With PBEsol, we obtain for Ag2H2OS (Pm) (constrained to the Na2H2OS lattice) (remark: doubtful) a near-Fermi-level density of states (DOS, window half-width ≈ 0.2 eV) of 0.058 states/eV per atom.
With PBE, we obtain for GeSb2Se2Te2 (R-3m) (external pressure of 1 GPa) a near-Fermi-level density of states (DOS, window half-width ≈ 0.2 eV) of 0.438 states/eV per atom.
With TPSS, we obtain for Fe2Pt3Pd3 (P4mm) (+2.4% biaxial strain parallel to (001)) a near-Fermi-level density of states (DOS, window half-width ≈ 0.2 eV) of 0.956 states/eV per atom, a spin polarization near E_F of -38.11 % and a largest atomic spin magnetic moment of 3.262 Bohr magnetons.
Calculations on ZrWC2 (P-6m2) with PBEsol yield a near-Fermi-level density of states (DOS, window half-width ≈ 0.2 eV) of 0.644 states/eV per atom and an average electron speed at the Fermi level of 3.094 10⁵ m/s.
Calculations on AuCu3-type ScIn3 (Pm-3m) with PBEsol yield a near-Fermi-level density of states (DOS, window half-width ≈ 0.2 eV) of 0.476 states/eV per atom and an average electron speed at the Fermi level of 6.407 10⁵ m/s.
Calculations on GaBBi2 (P-4m2) (external pressure of 4 GPa) with PBEsol yield a near-Fermi-level density of states (DOS, window half-width ≈ 0.2 eV) of 0.113 states/eV per atom.
With PBEsol, we obtain for Mo3CrN4 (P-6m2) a near-Fermi-level density of states (DOS, window half-width ≈ 0.2 eV) of 0.513 states/eV per atom.
Calculations on ordered TiW0.5Mo0.5Si2 (Pmm2) with PBE yield a near-Fermi-level density of states (DOS, window half-width ≈ 0.2 eV) of 0.424 states/eV per atom.
With rev-vdW-DF2, we obtain for TiTaTe4 (P-3m1) (-4.5% uniaxial strain along [11-20]) a near-Fermi-level density of states (DOS, window half-width ≈ 0.2 eV) of 0.644 states/eV per atom, an energy relative to the unstrained structure of 14.53 meV per atom and an axial stress under uniaxial loading (tensile positive) of -3.839 GPa.
Calculations on BeCe2As2Te (P-6m2) (at 4.5 GPa) with PBEsol (remark: doubtful) yield a near-Fermi-level density of states (DOS, window half-width ≈ 0.2 eV) of 2.082 states/eV per atom and a spin polarization near E_F of 88.48 %.
With WC, we obtain for ordered W0.5Mo0.5N (Pmm2) (+2% biaxial strain parallel to (010)) a near-Fermi-level density of states (DOS, window half-width ≈ 0.2 eV) of 0.556 states/eV per atom and an average electron speed at the Fermi level of 5.172 10⁵ m/s.
Calculations on V2F (Fmmm) with RPBE yield a near-Fermi-level density of states (DOS, window half-width ≈ 0.2 eV) of 0.804 states/eV per atom and an average electron speed at the Fermi level of 3.029 10⁵ m/s.
Calculations on ordered Li2Ge0.5Si0.5P2 (Amm2) (constrained to the Li4PbSiP4 lattice) with PBE yield a near-Fermi-level density of states (DOS, window half-width ≈ 0.2 eV) of 0.214 states/eV per atom.
Calculations on Sc2Au2Sn (P4/mbm) with PBE yield a near-Fermi-level density of states (DOS, window half-width ≈ 0.2 eV) of 0.446 states/eV per atom.
Calculations on CuSn3 (C2/m) (external pressure of 6 GPa) with r2SCAN yield a near-Fermi-level density of states (DOS, window half-width ≈ 0.2 eV) of 0.408 states/eV per atom.
With LDA, we obtain for PdPt3Ge2Si2 (Pm) a near-Fermi-level density of states (DOS, window half-width ≈ 0.2 eV) of 0.265 states/eV per atom.